Simulation summary

r2SCAN+rVV10 predicts that CrB-type strontium monosilicide has a bulk modulus B of 48 GPa.
r2SCAN meta-GGA gives the Na1 Se4 Tl3 (100) surface (P4/mcc) a surface energy per unit area of 0.20 J/m2.
r2SCAN meta-GGA predicts that Ge10 Sc11 (I4/mmm) has a magnetic moment per atom of 0.00 Bohr magnetons per atom.
r2SCAN+U predicts that Cu8 Mg1 O16 Sr7 (Cm) has a V/N of 12.9 A^3/atom.